With r2SCAN, we obtain for Hf5Ge2N4 (P-6m2, no. 187) a density of 12.09 g/cm3, a cohesive energy Ec of 6.76 eV/atom and a N(EF) of 0.288 per eV per atom. With r²SCAN+U, we obtain for MgInO2 (R-3m, no. 166) a cell volume per atom of 13 Å^3/atom. With PBEsol, we obtain for Rb15Ag8Tb8CuCl48 (R3, no. 146) a cell volume per atom of 29 Å^3/atom. Calculations on ordered Na2CuSb0.5P0.5 (Amm2, no. 38) with r2SCAN yield a G-modulus of 18 GPa and a Young's modulus of elasticity of 45 GPa. With DD-RSH-CAM, we obtain for KLiO (P4/nmm, no. 129) a calculated fundamental gap at the DD-RSH-CAM level of 6.44 eV. With r2SCAN, we obtain for W2AlSi3(110) (P4mm, no. 99) a surface formation energy of 2.4 J m-2. Calculations on CsMnN2 (Cmce) with r2SCAN yield a total magnetic moment per atom of 0.0 Bohr magnetons per atom. With r2SCAN, we obtain for a neutral Pt vacancy in Pt3In5 (I4/m) a ΔM_tot per vacancy of 0.00 μ_B. Calculations on CdSnO3(012) (Pnma, no. 62) with r2SCAN yield a surface formation energy of 1.4 J m-2. Calculations on NbCoAl (Cmcm, no. 63) with PBEsol yield a G-modulus of 95 GPa and a Young's modulus of elasticity of 247 GPa. Calculations on BaBeSiO2F4(001) (P2_1, no. 4) with r2SCAN yield a surface formation energy of 0.0 J m-2. Calculations on MnFeSnSb2(PO4)6 (R3, no. 146) with r²SCAN+U yield a heat of formation of -2.2 eV/atom. Calculations on Sc3B2C3 (Cmmm, no. 65) with r2SCAN yield a heat of formation of -0.5 eV/atom. Calculations on Mg2ZnBeTe4 (Pmn2_1, no. 31) with r²SCAN+rVV10 yield a bulk modulus B of 46 GPa. Calculations on W7HgTeSe (P4/nmm) with r²SCAN+rVV10 yield a density of 15.03 g/cm3, an E_compound − E_competing phases of 214 meV/atom, a cohesive energy Ec of 6.38 eV/atom and a N(EF) of 0.36 per eV per atom. With HSE06, we obtain for MnSc5Nb6O24 (P-1, no. 2) a calculated electronic band gap of 3.1 eV. Calculations on a neutral Te-site vacancy (V_Te) in AgMgZnAlTe4 (Pc, no. 7) with r²SCAN+rVV10 yield a ΔM_tot per vacancy of 0.00 μ_B. Calculations on LiPdH2 (I4_1/amd, no. 141) with r2SCAN yield a weighted surface energy γ̄ (Wulff shape) of 0.66 J m-2, a relative area of the most exposed facet family in the Wulff construction of 48 %, a flatness of the equilibrium crystal habit of 1, an equilibrium crystal shape (ECS) elongation of 1.26, an equilibrium morphology sphericity of 0.93 and a formation energy at a particle size of 5 nm of -0.346 eV/atom. With r2SCAN, we obtain for the (111) surface of WMoC (Pca21) a surface formation energy of 2.8 J m-2. Calculations on Ni3SnGe (Pmma, no. 51) with RPBE (remark: −0.53 eV and −0.68 eV on other faces) yield a RPBE ΔE_ads(*H) of -0.46 eV. Calculations on NiRuP6(100) (C2/m, no. 12) (non-spin-polarized) with r2SCAN yield a surface formation energy of 1.2 J m-2. Calculations on W2Cr3Ga (P6_3/mmc, no. 194) with revTPSS yield a total magnetic moment per atom of 0.0 Bohr magnetons per atom. Calculations on SnWO4 (P2_13, no. 198) with r2SCAN (remark: with spin-orbit coupling) yield an E_compound − E_competing phases of 32 meV/atom. Calculations on Li3Mg6HfTaO12 (F222, no. 22) with r2SCAN yield a heat of formation of -2.9 eV/atom. Calculations on Cu3Ta4O12(100) (Im-3, no. 204) with r2SCAN yield a surface formation energy of 1.2 J m-2. With r2SCAN, we obtain for K8Sc9Zr18O18N18 (Cm) a heat of formation of -2.5 eV/atom. Calculations on Bi6Cu2ThO8I2Cl6 (I4/mmm, no. 139) with HSE06+D3 yield a total magnetic moment per atom of 0.0 Bohr magnetons per atom. With HSE06, we obtain for ThP2O7 (Pca2_1, no. 29) a calculated smallest direct band-gap energy Eg,dir of 7.24 eV and a calculated energy gap including spin-orbit interaction of 7.21 eV. Calculations on La3InHf5Se3S10 (Fmm2, no. 42) with r2SCAN yield an equilibrium crystal shape (ECS) elongation of 1.14, a flatness of the equilibrium crystal habit of 8.47 and a relative area of the most exposed facet family in the Wulff construction of 83 %. With r2SCAN, we obtain for Ca6RhCu3Zn2As6(10-11) (P-62m, no. 189) a surface formation energy of 0.9 J m-2. With HSE06, we obtain for La2Se3 (I-42d, no. 122) a calculated energy gap including spin-orbit interaction of 2.23 eV. In experiments on La2Se3 (I-43d), the band gap is 2.3 eV. With r2SCAN, we obtain for the (11-21) surface of AlB2-type LuB2 (P6/mmm) a work function φ of 3.1 eV.